Simulation summary

Formula	Space group	System	Theory	Work function [eV]	observed
Sr2LaV2O7	I4/mmm	(001)-oriented surface	r2SCAN	1.76	-
SrPtAl4Ge2	P4/mmm	(001)-oriented surface	r2SCAN	2.47	-
Zr7N6F2	P-3m1	(0001)-oriented surface	r2SCAN	3.44	-
NaCu2Ga8	I4/mmm	(102)-oriented surface	r2SCAN	4.06	-
RhPtAl2	Fm-3m	(110)-oriented surface	PBEsol	4.90	-
CdIn	I4_1/a	(301)-oriented surface	r2SCAN	3.97	-
TiMo2C2	P-3m1	(10-13)-oriented surface	r2SCAN	4.01	-
TiNiP	Pnma	(013)-oriented surface, nonmagnetic calculation	r2SCAN	4.05	-
SrIr2As2	P4/nmm	(100)-oriented surface	r2SCAN	3.71	-
DyTa3S6	P6_322	(0001)-oriented surface	r2SCAN	2.43	-
YGe3	Cmcm	(150)-oriented surface	LDA	4.03	-
AgAuZn2	Fm-3m	(110)-oriented surface	r2SCAN	4.72	-
WMo2Tc3Al	P4/mmm	(107)-oriented surface	PBEsol	4.82	-
Mg3Rh4Al	R-3m	(11-20) surface	r2SCAN	4.38	-
MoAlP	P4/nmm	(001)-oriented surface	r2SCAN	5.10	-
CaRhIn2	Cmcm	(170)-oriented surface	r2SCAN	3.32	-
YCoN	P4_2/mmc	(101)-oriented surface	r2SCAN	3.26	-
Ta4Nb2C5	C2/m	(10-1) surface	r2SCAN	3.65	-
HfTa2Sb	P42/mmc	(211) surface	r2SCAN	3.68	-
Sc5PS4	I4/m	(310)-oriented surface	r2SCAN	2.83	-
Ta3B2	P4/mbm	(111) surface	r2SCAN	4.57	-
Fe2CoRu	Fm-3m	(331)-oriented surface	r2SCAN	4.45	-
body-centered cubic quicksilver	-	(310)-oriented surface	r2SCAN	4.27	Hg (solid): work function = 4.49 eV (bulk, stated for liquid or solid)
Zr6N5	C2/m	(101)-oriented surface	r2SCAN	2.56	-
Sc4SiSe3	I4/mmm	(100) surface	PBEsol	3.42	-
V3ON	R-3	(11-26) surface	r2SCAN	3.69	-
ThPt4Si	P6/mmm	(11-20)-oriented surface	PBEsol	4.58	-
Sc7Ti4N12	P-1	(1-10)-oriented surface	r2SCAN	3.49	-
LiMnN2	I-42d	(110)-oriented surface	r2SCAN	4.34	-
ScCd2	P6_222	(11-21)-oriented surface	r2SCAN	3.95	-
Cd2B9N9	P-1	(001)-oriented surface	r2SCAN	3.71	-
FeIr5	Cmmm	(151) surface	r2SCAN	5.16	-